Calculations on a C_O center in 2H delafossite silver aluminate with r²SCAN with HSE06 band edges yield a (0/+1) defect level above the top of the valence band of 0.99 eV, a (0/+1) defect level below the bottom of the conduction band of 1.85 eV, a (-1/0) defect level above the top of the valence band of 2.33 eV and a (-1/0) defect level below the bottom of the conduction band of 0.51 eV. Calculations on the B_Ge–C_Ge pair in germanium-I with r2SCAN yield an Eb (B_Ge⁻¹ + C_Ge⁰ -> (B_Ge-C_Ge)⁻¹, positive if bound) of -0.42 eV. Calculations on the (001) face of C₁₃H₁₄Cl₂N₂Pb (P2₁/m) (top layer Cl, then 2 H, from the bulk band edges) with HSE06 yield an electron affinity of 2.2 eV. With r²SCAN+rVV10, we obtain for the (010) face of Rb₂TeSe₂ (Cmc2₁) (top layer Te, then 2 Se) a surface energy γ of 0.4 J/m^2. With r²SCAN+rVV10 with HSE06 band edges, we obtain for an Oᵢ center in indium formate (P6₃) a no. of unpaired e⁻ (charge +1) of 1, a no. of unpaired e⁻ (charge 0) of 0.00, a no. of unpaired e⁻ (charge -1) of 1 and a no. of unpaired e⁻ (charge -2) of 0.00. With r2SCAN, we obtain for the (010) face of Cu₉O₂(PO₄)₄(OH)₂ (P1̄) (top layer O, then CuO, from the bulk band edges) an ionization energy of 7.0 eV. Calculations on the (010) face of Sr₂Pd₂Al (Fdd2) (top layer Al, then Sr) with r2SCAN yield a workfunction of 3.1 eV. Calculations on a N_S center in calcium thiocyanate (C2/c) with r²SCAN with HSE06 band edges yield a no. of unpaired e⁻ (charge +1) of 0.00, a no. of unpaired e⁻ (charge 0) of 1 and a no. of unpaired e⁻ (charge -1) of 0.00. Calculations on the (211) face of cubic perovskite strontium manganite (top layer half a layer of O, then SrMnO) with r²SCAN+U yield an offset of occupied surface levels above the VB edge of 0.46 eV and a mean in-plane tensile surface stress of -0.9 N/m. Calculations on the (111) face of Eu₂AuGe₃ (Fmmm) (top layer AuGe, then 2 Eu) with r2SCAN yield a mean in-plane tensile surface stress of 0.4 N/m. Calculations on the (001) face of U₃Si₂C₂ (I4/mmm) (top layer half a layer of U, then Si, U and C) with r2SCAN yield a displacement of surface uranium atoms away from the middle of the slab of -0.50 Å. With r²SCAN with HSE06 band edges, we obtain for a Hᵢ center in hexagonal delafossite copper scandium oxide (optimal growth conditions for forming the defect) a defect formation energy E^f for a mid-gap Fermi level of 1.67 eV.